Simulation summary

Formula & System & Method & Remark & Bond dissociation energy at 0 K [eV] \\
\hline
the gas-phase dissociation HfMe2 → HfMe + CH3 & - & CCSD(T)//ωB97X-D3(BJ) & not checked against measurements; the spin-orbit correction may lower a closed shell slightly too much & 3.04 \\
gas-phase dissociation BCl3(SMe2) → BCl3 + Me2S & - & B2GP-PLYP-D3(BJ)//ωB97X-D3(BJ) & not checked against measurements & 0.68 \\
the gas-phase dissociation SnH2(OMe) → SnH2 + OCH3 & - & B2GP-PLYP-D3(BJ)//ωB97X-D3(BJ) & not checked against measurements & 2.19 \\
gas-phase dissociation HtBu-amd → (CH3)2CNHC(CH3)NC(CH3)3 + CH3 & parent molecule: N,N'-di-tert-butylacetamidine & r2SCAN-D4//ωB97X-D3(BJ) & not checked against measurements & 3.08 \\
the gas-phase dissociation TiFCl2 → TiCl2 + F & - & ωB97M-V//ωB97X-D3(BJ) & not checked against measurements & 5.98 \\
gas-phase dissociation YCl2(SMe) → YCl(SMe) + Cl & - & ωB97M-V//ωB97X-D3(BJ) & not checked against measurements & 5.44 \\
dissociation of TaCl$_{3}$(OH) into TaCl$_{2}$(OH) and Cl in the gas phase & - & B2GP-PLYP-D3(BJ)//ωB97X-D3(BJ) & not checked against measurements; a ground state's spin is unsure & 4.31 \\
gas-phase dissociation Ta(NtBu)H → TaH + NtBu & - & ωB97M-V//ωB97X-D3(BJ) & not checked against measurements; a ground state's spin is unsure; spin-contaminated; lacks the spin-orbit correction & 5.97 \\
gas-phase dissociation AlCl2(OtBu) → AlCl(OtBu) + Cl & - & ωB97M-V//ωB97X-D3(BJ) & not checked against measurements & 5.13 \\
the gas-phase dissociation SnCl3(NEtMe) → SnCl2(NEtMe) + Cl & - & PBE0-D3(BJ)//ωB97X-D3(BJ) & not checked against measurements & 3.20 \\
dissociation of CCl$_{3}$I into CCl$_{2}$I and Cl in the gas phase & - & PBE0-D3(BJ)//ωB97X-D3(BJ) & not checked against measurements & 2.75 \\
gas-phase dissociation Cu(acac)(C2H4) → Cu(C2H4) + acac & acac: acetylacetonato & PBE0-D3(BJ)//ωB97X-D3(BJ) & not checked against measurements & 4.65 \\
gas-phase dissociation HfEt(NMe2)3 → Hf(NMe2)3 + C2H5 & - & ωB97M-V//ωB97X-D3(BJ) & not checked against measurements & 3.29 \\
gas-phase dissociation InMe(NHtBu) → In(NHtBu) + CH3 & - & r2SCAN-D4//ωB97X-D3(BJ) & not checked against measurements & 0.74 \\
the gas-phase dissociation AlCl(NH2)2 → Al(NH2)2 + Cl & - & B2GP-PLYP-D3(BJ)//ωB97X-D3(BJ) & not checked against measurements & 5.19 \\
the gas-phase dissociation AlCl2(NC4H8) → AlCl2 + NC4H8 & ligand: pyrrolidino & B2GP-PLYP-D3(BJ)//ωB97X-D3(BJ) & not checked against measurements & 3.98 \\